B3LYP-D4/C-PCM gives the intermediate in the aqueous cleavage of the Si-Si bond of SiH2(OH)-SiH3 (a cluster model of silicon) by HF with H3O⁺ (3 further explicit waters, etchant at 1 mol/L, its parts already together, associative path; at this point: adduct) a Si–Si(leaving group) distance of 2.347 Å, a new Si–F bond length of 1.705 Å and an angle θ between the newly formed bond and the bond to the leaving group (LG) of 100 °.
DFT-r2SCAN predicts that a substitutional sulfur impurity at the Σ5 (210)[001] symmetric tilt grain boundary in face-centered cubic copper (one S atom per 0.14 nm² of boundary, pulled along its normal at 0 K with the lateral lattice held, 30-site bicrystal 3.6 Å across at its narrowest with boundaries 12 Å apart, strain counted from the clean bicrystal's length) has a distance between the Cu-S neighbours that the load stretches most (at 0% strain) of 2.47 Å and a radius of the largest empty sphere between nuclei at 0% strain of 2.0 Å.
rev-vdW-DF2//r2SCAN+rVV10 predicts that the reaction SiH2Cl2(g) → SiH2Cl* + Cl* (dissociative adsorption; SiH2Cl goes to the N rest atom and Cl to the Ga adatom) at an adatom and the nearest rest atom (bare Ga and bare N) on clean GaN(000-1) surface with gallium adatoms in a (2×2) arrangement (1.05 nm² cell) (remark: not checked against measurements) has a reactant adsorption energy (negative if bound) of -0.65 eV and an energy change on going from the separated reactants to the product of -3.24 eV.
DFT-HSE06 gives V_O + 2 H near the a-HfO₂/a-Al₂O₃ interface (0.1 Å into the amorphous Al2O3 from interface 1) (remark: one site in one model; includes a wider rearrangement of the stack; not checked against measurements) an interstitial-H binding energy (positive if bound) relative to 2 separate H_i 4.6 Å into amorphous Al₂O₃, Fermi energy at the a-HfO₂ CBM of -0.30 eV.
RPBE//rev-vdW-DF2 predicts that the reaction Zr(MeCp)2* + H* → Zr(MeCp)* + MeCpH* on Al-terminated D023-ZrAl3(110) (MeCpH: 1-methylcyclopentadiene) (remark: the saddle is only one stage's, and another may be higher; DFT didn't follow the whole path; an earlier saddle may be higher) has an activation energy Ea (reference: reactants adsorbed separately) of 0.80 eV.
r2SCAN+rVV10 gives initially unpassivated gold (100) surface with iodine adsorbed to an areal density of 8.9 atoms/nm² (1.34 nm² cell) (remark: a rebuilt layer, which a real surface needn't reach) a q_Au from Bader analysis before modification, averaged over surface Au that will bond to 1 added I of -0.05 e, an avg. Bader partial charge, surface Au carrying 1 added I, after modification of 0.03 e, an initial mean bond distance to back-bonded Au neighbours, intact bonds, for surface Au that takes up 1 added I of 2.891 Å and an average backbond length to Au after the modification for surface Au bound to 1 of the added I (intact backbonds only) of 2.895 Å.
TASK predicts that an N vacancy near the interface of a Si₃N₄ layer on the polar faces of GaN (0.8 Å into the GaN from interface 2, the N face, (000-1), of GaN against Si3N4, at a site bonded to 3 Ga + 1 Si) (remark: one site in one model; shallow levels aren't counted) has a charge state with minimum formation energy at the GaN VBM of 1 e and a lowest-energy charge state with the Fermi level at the GaN CBM of -3 e.
r2SCAN on HSE06 geometries gives a Ge substitutional on Al adjacent to a Hf substitutional on Al (GeAl–HfAl) in aluminium nitride (AlN) (charge -1, spin 1/2, about Cs symmetry, nucleus: N with 3 Al at 1.88 to 1.90 Å and 1 Ge at 2.00 Å, 4.11 Å from the atom with the most spin, mean of 2 alike) a CQ(¹⁴N) of 1.44 MHz and a Voronoi spin population of the atom of 0.031 electrons.
DFT-HSE06 gives B on Be's site next to B on Be's site in wurtzite BeO (space group P63mc) (in its lowest form at each charge) (remark: the pair may not be bound; not checked against measurements) a defect relaxation volume in charge state +2 at EF = E_VBM of -3.6 Å³, a defect relaxation volume in charge state +2 at EF = E_CBM of 12.5 Å³, a slope of defect formation energy vs. (001) biaxial tensile strain, charge state +2, Fermi level at VBM of 188 meV/%, a dE_f/dε for uniaxial stress ∥ [100] (ε > 0 in tension, q = +2, EF = E_VBM, min. over orientations) of 70 meV/% and a strain coefficient of the formation energy (tension positive) for uniaxial loading along [100] with free lateral relaxation, most positive over orientations, charge +2, Fermi level at EV of 72 meV/%.
RPBE//r2SCAN+rVV10 gives the etch step (*N)(*O)2SiF + HF(g) → (*O)2SiF2 + *NH (HF breaking the Si-N back bond, with a neighbouring group of the surface as the proton's relay) on amorphous Si₂N₂O surface bearing 1.7 NH₂ groups, 3.4 OH groups and 3.4 NH groups per square nanometer (at the Si that starts bonded to F at 1.59, O at 1.62, O at 1.62 and N at 1.70 Å, whose 1.70 Å bond breaks, 1.18 nm² cell) (remark: not checked against measurements; one patch of a glass that a learned potential made; one site of one small amorphous model; the surface is metastable, as it has a lower form) an E_ads of the reactant (negative if bound) of -0.48 eV.
DD-RSH-CAM gives an As substitutional on Zn (AsZn) in MgZnSe₂ (space group P-4m2) (an ordered alloy) a shortest As–Se separation, defect charge 0 of 2.54 Å, a displacement of As from the lattice site in charge state 0 of 0.69 Å, a shortest As–Se separation, defect charge -1 of 2.56 Å, a displacement of As from the lattice site in charge state -1 of 0.97 Å, a shortest As–Se separation, defect charge -2 of 2.58 Å and a displacement of As from the lattice site in charge state -2 of 1.51 Å.
r2SCAN-D4//ωB97X-D3(BJ) predicts that WOCl₄ + H₂S → W(OH)(SH)Cl₄ (addition, gas phase) (remark: not checked against measurements) has a 298 K activation enthalpy for the singlet channel measured from the separated-reactant asymptote of 86.8 kJ mol⁻¹.
DFT-r2SCAN gives an In atom (bonded to 6 O; 3.49 Å from the defect) at an O vacancy holding two H (charge +2; as one H on metal and a hydroxyl; the missing O was bonded to 2 Ga and 1 Zn; nearest metals Ga at 1.8 Å, Zn at 1.9 Å, Ga at 2.8 Å, Ga at 3.2 Å and In at 3.5 Å) in non-crystalline In–Ga–Zn oxide with [In]:[Ga]:[Zn] = 10:1:1 (remark: not checked against measurements; a learned potential made the glass; without the cell's charged background, about 0.2 eV higher per unit of positive charge; with the core hole its sign may differ) an initial-state contribution to the In 1s binding energy shift from the average over In atoms in the defect-free film of 0.07 eV and an initial-state ΔBE(In 1s) vs. the same atom without the defect of -0.05 eV.
LAK on r2SCAN geometries predicts that a Ga atom (bonded to 4 O; 2.58 Å from the defect) at interstitial H (charge +1; as a hydroxyl; nearest metals Zn at 2.3 Å, Zn at 2.4 Å, Zn at 2.4 Å, Ga at 2.6 Å and Zn at 3.1 Å) in amorphous oxide of Ga and Zn in the atomic ratio 1:5 (remark: such values missed their lab check; a learned potential made the glass; includes a lasting rearrangement of the glass) has a ⁷¹Ga NMR quadrupolar coupling parameter C_Q of 13.4 MHz.
ωB97X-D3(BJ) gives the saddle point for the gas-phase W(OH)₃Cl₂ + H₂O → W(OH)₄Cl + HCl protonolysis reaction (doublet path) (remark: a structure keeps a stray imaginary mode) an incipient H–Cl bond distance of 1.46 Å and a BO_Mayer(H–Cl) of the forming bond of 0.65.
RPBE//rev-vdW-DF2 gives SiCl4 adsorbed on Ru/Si-terminated CsCl-type RuSi(110) precovered with 16.5 Ru per nm² (0.97 nm² cell) (remark: the same calculation in rev-vdW-DF2 missed its lab check on clean surfaces; the program warned about an electronic state; it binds differently on the clean surface) a ΔE_ads relative to the clean surface (positive = weaker adsorption) of 0.03 eV.
rev-vdW-DF2//r2SCAN+rVV10 gives the reaction AlMe2(OiPr) → AlMe(OiPr)* + Me* (dissociative adsorption) on bare m-HfO₂(-111) (1.31 nm² cell) (remark: not checked against measurements) an E_ads before reaction (negative = bound) of -3.05 eV and a relative energy of the product (non-interacting reactants taken as zero) of -2.67 eV.
r2SCAN ΔSCF on r2SCAN+rVV10 geometries predicts that a surface N atom (bonded to 2 H and Si, and to Ti of the adsorbate; donating an H bond to Cl, donating an H bond to N; level with the adsorbate-free surface's top heavy atom) beside the adsorbed product of the step Hf-N-H* + TiCl4 → Hf-N-TiCl3* + HCl (earlier: HfCl4 binds at N-H and loses Cl as HCl, then NH3 replaces the grafted group's Cl with NH2, releasing HCl (three times)) on β-Si₃N₄(0001) termination carrying 6.0 NH₂ + 6.0 NH per nm² (coverage 0.67 per nm²) (remark: its lab check passed, but had no case like this; the product may have lower forms) has a N 1s BE (vs. E_vac of the adsorbate-free surface, one-point calibration to experiment) of 401.68 eV, a XPS chemical shift of N 1s from the substrate component of 1.26 eV, an initial-state term of ΔEB(N 1s) relative to the substrate line of 0.86 eV and a final-state term of ΔEB(N 1s) relative to the substrate peak of 0.40 eV.
binary-encounter-Bethe (BEB) theory on G0W0 levels//ωB97X-D3(BJ) predicts that gaseous BMe(OEt) (name: ethoxo(methyl)boron) (remark: this method missed its lab check) has a peak total electron-impact ionisation cross-section of 12.7 Å².
RPBE ΔSCF on r2SCAN+rVV10 geometries gives a surface Co atom (bonded to 9 Co, and to Br of the adsorbate; level with the adsorbate-free surface's top heavy atom; one of 6 alike) beside intact adsorbed HfBr4 on bare (0001)-oriented cobalt surface (coverage 1.19 per nm²) (remark: its lab check passed, but had no case like this; about the mean of a spin-split line) a XPS chemical shift of Co 2p3/2 from the substrate component of -0.21 eV.
rev-vdW-DF2 gives cyclo[CH(SiH₂)CHCHCHCH]* ⟶ cyclo[CH(SiH)CHCHCHCH]* + H* on Mo₅Si₃(110) with Si termination (remark: not checked against measurements) a surface reaction energy ΔE, each adsorbate in its own cell of -0.05 eV.
DFT-HSE06 gives a C substitutional on Si adjacent to a F substitutional on O (CSi–FO) in quartz (silicon dioxide) (space group P3₂21) (net spin 1 μB at charge 0 and 0 μB at charge -1, in a metastable form at charge -1) (remark: it has rearranged away from the named sites) a (0/−) level relative to the valence band maximum of 6.50 eV and a (0/−) level's depth below the conduction band minimum of 1.32 eV.
LAK ΔSCF on r2SCAN geometries gives an O atom (bonded to 2 Hf at 2.02 to 2.05 Å and 1 Y at 2.27 Å; bonded to the added Y; 4.8 Å into the monoclinic HfO2(001) from the electrode's outer plane) at Y on Hf's site (2.9 Å into the monoclinic HfO2(001) from the electrode's outer plane) in a stack of monoclinic HfO2(001) between Ti3AlC(001) electrodes (remark: atoms' shifts narrowly missed their lab check; one small model of the interface; the stack's own moments are left out; the oxide's binding energies are probably too high) an O 1s BE (vs. EF, calibrated to one measured line) of 531.18 eV.
ωB97M-V//ωB97X-D3(BJ) gives the reactant complex of the gas-phase abstraction Ti(N(CH3)2)3Cp + OH → Ti(CH3NCH2)(N(CH3)2)2Cp + H2O (doublet) (remark: not checked against measurements) a relative enthalpy at 298 K (vs. separated reactants) of -155.0 kJ mol⁻¹.
rev-vdW-DF2 on r2SCAN+rVV10 geometries gives the reaction Si-O + H2S → Si-SH + H-O of one molecule with one Si-O bond in fluorosilicate glass (SiOF) with 7 atomic percent fluorine (model composition Si₃₆F₈O₆₈) (at one 1.62 Å bond picked for a low transition state, with the attacked Si bonded to 1 F and 3 O, and the leaving O to 2 Si at an angle of 122° to the bond) (remark: not checked against measurements; the glass is a bond-switching model) an energy of the molecular precursor state relative to the gas-phase molecule plus the empty glass of 0.04 eV.
B3LYP-D4/C-PCM predicts that TS2 for the aqueous H₂O₂ oxidation of the Si-Si bond in the Si(SiH₃)F₂-SiH₃ silicon cluster (6 further explicit waters, etchant at 1 mol/L, multistep oxidation; at this point: Si-O forms, Si-Si breaks, O-O breaks and 2 H transfers) has a Si–Si(leaving group) distance of 2.480 Å and a magnitude of the imaginary vibrational frequency of 435 cm^-1.
DFT-r2SCAN gives (111) cleavage of gallia (Ga₂O₃) (space group C2/m) (β-gallia-type structure, axes b < c < a, β = 104°) (remark: this method missed its lab check; a lower structure may be missing; leaves out plastic flow and lattice trapping) a Griffith fracture toughness K_Ic (min. over crack front orientations) of 0.84 MPa m^0.5 and a maximum Griffith mode-I fracture toughness over crack-front directions of 0.89 MPa m^0.5.
DFT-r2SCAN predicts that a Zn atom (bonded to 4 O; 2.91 Å from the defect) at interstitial H (charge +1; as a hydroxyl; nearest metals Zn at 2.2 Å, Zn at 2.4 Å, Zn at 2.4 Å, Zn at 2.7 Å and In at 2.7 Å) in amorphous oxide of In and Zn in the atomic ratio 1:5 (remark: not checked against measurements; a learned potential made the glass; includes a lasting rearrangement of the glass; without the cell's charged background, about 0.2 eV higher per unit of positive charge; with the core hole its sign may differ) has an initial-state contribution to the Zn 1s binding energy shift from the average over Zn atoms in the defect-free film of 0.26 eV and an initial-state ΔBE(Zn 1s) vs. the same atom without the defect of 0.19 eV.
r2SCAN with HSE06 band edges + a polaron self-interaction correction gives Au on Zn's site in zinc-blende ZnS (space group F-43m) (remark: this method missed its lab check on levels) a zero-phonon line for electron capture in charge state 0 of 2.08 eV, a lattice relaxation energy for electron capture by the 0 charge state of 0.28 eV, a mean phonon energy Eph for capture of an electron by the 0 charge state of 29 meV, a lower bound on the Huang–Rhys factor S for electron capture in charge state 0 of 9.7, a classical energy barrier to non-radiative electron capture by the defect in charge state 0 of 2.87 eV and a FWHM at 300 K of the luminescence from electron capture by a centre of charge 0 of 0.30 eV.
LAK on r2SCAN geometries gives an O atom (bonded to 3 In and 1 Zn; 2.58 Å from the defect) at an O vacancy (charge 0; the missing O was bonded to 1 In, 1 Ga and 2 Zn; nearest metals Ga at 1.7 Å, Zn at 2.0 Å, In at 2.4 Å, Zn at 2.5 Å and Ga at 3.2 Å) in non-crystalline In–Ga–Zn oxide with [In]:[Ga]:[Zn] = 3:2:1 (remark: such values missed their lab check; a learned potential made the glass) a ¹⁷O NMR quadrupolar coupling parameter C_Q of -2.62 MHz.
RPBE//rev-vdW-DF2 gives the dissociation of adsorbed CH₃CH(CH₃)OH into adsorbed CH₃CH(CH₃)O and H on the Ir(111) surface precovered with 1.9 MeCp ligands per nm² (1.61 nm² cell) (remark: the reactant is unbound in this method, so this means little) a reaction barrier measured from the adsorbed reactant of 1.01 eV.
HISS predicts that vacant O site near the junction of GeO₂ with the (111) surface of Ge (1.4 Å into the amorphous GeO2 from interface 1, at a site bonded to 2 Ge, Fermi level at the VBM of Ge, against O2 molecules) (remark: one site in one model; not converged with the cell's size; not checked against measurements) has an E_form(q = +1) of 4.76 eV.